Calculated properties

1. α-cristobalite SiO2(101) with 4.9 single silanols per nm², C atom (bonded to 3 H and Ga; one of 2 alike) of intact adsorbed GaMe2Cl, coverage 0.61 per nm²: r2SCAN ΔSCF on r2SCAN+rVV10 geometries (remark: its lab check passed, but had no case like this) C 1s BE (vs. E_vac of the adsorbate-free surface, one-point calibration to experiment) 289.33 eV
2. monoclinic ZrO2, Ca–Ta complex (CaZr–TaZr), most stable geometry for each charge state: HSE06 (remark: not checked against measurements) relaxation volume for q = -1, EF at the VBM 3.6 Å³, relaxation volume ΔV_rel of the -1 charge state, Fermi energy at the conduction band edge 4.1 Å³, sensitivity of the defect formation energy to biaxial tensile strain in the (001) plane, charge state -1, electron chemical potential at the VBM -96 meV/%, slope of defect formation energy vs. tensile strain, uniaxial stress along [100], charge -1, Fermi level at the valence band edge -55 meV/%
3. amorphous phase of In-Ga-Zn-O with 5:1:6 cation stoichiometry, O atom (bonded to 1 In and 3 Zn at 1.94 to 2.13 Å), pristine, quenched model 7: LAK on r2SCAN geometries (remark: such values missed their lab check; a learned potential made the glass) nuclear quadrupole coupling constant C_Q of ¹⁷O -1.13 MHz
4. reactant complex of the gas-phase silylation Sc(N(CH3)2)3 + SiH4 → Sc(N(CH3)2)2(SiH3) + HN(CH3)2, singlet state: PBE0-D3(BJ)//ωB97X-D3(BJ) (remark: not checked against measurements) ΔH_298 with respect to the isolated reactants -35.1 kJ mol⁻¹
5. encounter complex of NiCl2 and SiHCl preceding the gas-phase insertion that yields Ni(SiHCl2)Cl, triplet state: ωB97M-V//ωB97X-D3(BJ) (remark: not checked against measurements) ΔH_298 with respect to the isolated reactants -108.9 kJ mol⁻¹
6. hydroxylated rutile SnO2(110), with 4.7 terminal OH and 4.7 bridging OH per nm², reaction O-H* + InMe3 → O-InMe2* + CH4 (first ligand exchange), 1.29 nm² cell: r2SCAN+rVV10 (remark: other bonds change too; sensitive to the slab's thickness) product-state bond length of the newly formed In–O bond 2.17 Å
7. gas-phase ion-pair formation e⁻ + MgPhCl → MgPh⁺ + Cl⁻ + e⁻: PBE0-D3(BJ)//ωB97X-D3(BJ) (remark: not checked against measurements) minimum energy thermochemically required for the reaction at 0 K 7.83 eV
8. Ni2Si (space group Pnma), Sn on Ni's site, the lowest of the inequivalent sites: optB86b-vdW on r2SCAN geometries (remark: not checked against measurements) Sn impurity formation energy, referenced to bulk Sn and bulk Ni 3.46 eV